formula, symmetry, method, formation energy per atom [eV per atom]
SrLaRu2Ge2, P4mm, r²SCAN+SOC, -0.63